First-principles data

HSE06 hybrid DFT gives Mn substituting for Ni (site 3 of 4) in Ni4In3Bi3 (Pm) (12.5% Mn) an electronic density of states near the Fermi level (within about 0.4 eV) of 0.390 states/eV per atom, a degree of spin polarisation around E$_{F}$ of -3.08 %, a net spin magnetization integrated over the cell of 4.48 Bohr magnetons and a largest atomic spin magnetic moment of 4.517 Bohr magnetons.